| Compound | Space group | Method | Resistivity rise at 300 K [% per K] | Resistivity at 77 K [μΩ cm] | Resistivity of 8nm wire along best of three axes at 300 K [μΩ cm] | Current weighted mean free path at 300 K [nm] | Drude lifetime at 300 K [fs] | Electronic thermal conductivity by Wiedemann Franz at 300 K [W/(m K)] |
|---|---|---|---|---|---|---|---|---|
| TaW7 | Im-3m | r²SCAN | 0.37 | 0.58 | 19 | 25 | 23 | 170 |
| BaCaAg4 | P6/mmm | r²SCAN | 0.34 | 3.1 | 24 | 16 | 20 | 53 |
| C15 CaAl2 | - | r²SCAN | 0.39 | 0.99 | 28 | 12 | 13 | 73 |
| Sc3IrZn3Ge2 | P-62m | r²SCAN | 0.36 | 8.8 | 78 | 5.1 | 9.4 | 14 |
| BaZn2Si2 | I4/mmm | r²SCAN | 0.37 | 3.4 | 53 | 13 | 14 | 31 |
| Co3Al9Si | P63/mmc | r²SCAN | 0.41 | 1.3 | 38 | 15 | 24 | 46 |
| CuInSn | F-43m | r²SCAN | 0.35 | 1.6 | 17 | 14 | 10 | 92 |
| Cu2HfIn | Fm-3m | r²SCAN | 0.35 | 2.5 | 23 | 10 | 12 | 58 |